Calculated properties

Formula; Symmetry; System; Method; Volume [Å^3/atom]
CoPd₂PtTe₆; R-3; at 1 GPa; DFT (PBEsol); 22